Crystal & Case & Functional & Remark & Transition level above valence band of In0.5Ga0.5As (+3/+2) [eV] \\
\hline
As on Ga's site with added H near the interface of Al2O3 on cation-terminated In0.5Ga0.5As(001) & 0.6 Å deep in In$_{0.5}$Ga$_{0.5}$As, from interface 1 at its cation-terminated top (001) face bordering Al$_{2}$O$_{3}$ & HISS & one site in one model; a metastable level in HSE06; the passivant doesn't stay bonded at the defect; the same calculation in HSE06 missed its lab check & 0.52 \\